Simulation summary

Within DFT-r2SCAN, Cl trapped at a vacancy of C in Ti2CN (space group I41/amd) (remark: not checked against measurements; the lowest interstitial has a host atom off its site, which may take a high barrier to reach; in the undisturbed crystal it would dissolve less, bind to vacancies much more strongly and perhaps move faster; the small cell strains the interstitial, raising its energy; the lone vacancy reconstructs, with one N atom moved from its own site to a site of C) is found to have a log₁₀ cv for 50% Cl trapping at 100 °C (cv in vacancies per host atom) of -82.3, a log₁₀ cv for 50% Cl trapping at 400 °C (cv in vacancies per host atom) of -45.4 and a log₁₀ cv for 50% Cl trapping at 800 °C (cv in vacancies per host atom) of -28.3. Within r²SCAN+rVV10 on rescaled r²SCAN geometries, Cl trapped at a vacancy of Ir in IrSi (space group Pnma) (remark: not checked against measurements; the small cell strains the interstitial, raising its energy) is found to have a log₁₀ cv for 50% Cl trapping at 100 °C (cv in vacancies per host atom) of -47.0, a log₁₀ cv for 50% Cl trapping at 400 °C (cv in vacancies per host atom) of -26.1 and a log₁₀ cv for 50% Cl trapping at 800 °C (cv in vacancies per host atom) of -16.4. Within PBEsol on rescaled r²SCAN geometries, Cl trapped at a vacancy of Ta in TaN (space group P-6m2) (remark: not checked against measurements; the small cell strains the interstitial, raising its energy) is found to have a log₁₀ cv for 50% Cl trapping at 100 °C (cv in vacancies per host atom) of -81.4, a log₁₀ cv for 50% Cl trapping at 400 °C (cv in vacancies per host atom) of -45.3 and a log₁₀ cv for 50% Cl trapping at 800 °C (cv in vacancies per host atom) of -28.5. Cl bound to the W vacancy in tungsten mononitride (WN) (space group Pm-3m, no. 221) was studied in RPBE on rescaled r²SCAN geometries (remark: not checked against measurements; the lowest interstitial has a host atom off its site, which may take a high barrier to reach; in the undisturbed crystal it would dissolve less, bind to vacancies much more strongly and perhaps move faster), where its log₁₀ cv for 50% Cl trapping at 100 °C (cv in vacancies per host atom) equals -53.0, its log₁₀ cv for 50% Cl trapping at 400 °C (cv in vacancies per host atom) equals -29.5 and its log₁₀ cv for 50% Cl trapping at 800 °C (cv in vacancies per host atom) equals -18.6. Cl bound to the C vacancy in tantalum hemicarbide (Ta2C) (space group P-3m1, no. 164) was studied in RPBE on rescaled r²SCAN geometries (remark: not checked against measurements; the lowest interstitial has a host atom off its site, which may take a high barrier to reach; in the undisturbed crystal it would dissolve less, bind to vacancies more strongly and perhaps move faster), where its log₁₀ cv for 50% Cl trapping at 100 °C (cv in vacancies per host atom) equals -43.8, its log₁₀ cv for 50% Cl trapping at 400 °C (cv in vacancies per host atom) equals -24.0 and its log₁₀ cv for 50% Cl trapping at 800 °C (cv in vacancies per host atom) equals -14.7.